* cubic strontium germanide SrGe3 in Pm-3m, wavelength: 532, thickness: 10: PBEsol, for the best-conducting or the mean polarisation energy of the lowest plasmon for the best-conducting or the mean polarisation 14.66 eV
* tetragonal Pt-Ga-Al compound PtGaAl in P42/mmc: r2SCAN, for the best-conducting or the mean polarisation energy of the lowest plasmon for the best-conducting or the mean polarisation 16.77 eV
* CaPd2Tl in Fm-3m: r2SCAN, for the best-conducting or the mean polarisation energy of the lowest plasmon for the best-conducting or the mean polarisation 10.36 eV
* trigonal potassium fluoride K3F2 in P-3m1: r2SCAN+rVV10, for the best-conducting or the mean polarisation energy of the lowest plasmon for the best-conducting or the mean polarisation 2.21 eV
* rhombohedral nickel sulfide NiS in R3m: r2SCAN, for the best-conducting or the mean polarisation (remark: above a zero of ε1 at 0.82 eV that is too damped to count) energy of the lowest plasmon for the best-conducting or the mean polarisation 21.65 eV
* cubic calcium iridium antimonide CaIrSb in F-43m, wavelength: 633, thickness: 10: PBEsol, for the best-conducting or the mean polarisation (remark: above a zero of ε1 at 1.73 eV that is too damped to count) energy of the lowest plasmon for the best-conducting or the mean polarisation 13.01 eV
* YB12 in Fm-3m, wavelength: 633, thickness: 10: r2SCAN, for the best-conducting or the mean polarisation energy of the lowest plasmon for the best-conducting or the mean polarisation 1.55 eV
* orthorhombic silver aluminum germanide AgAlGe in Ama2: r2SCAN, for the best-conducting or the mean polarisation energy of the lowest plasmon for the best-conducting or the mean polarisation 14.83 eV